Q: What does r2SCAN+U give for monoclinic Ti2Fr2O5 [C2/m, No. 12] (at T = 300 K)?
A: The force from third-order IFCs as % of that from second-order IFCs at classical thermal displacements is 16, the percentage contribution of four-phonon processes to the scattering of heat-carrying phonons is 14 and the Wigner coherence term as a percentage of total κL is 8.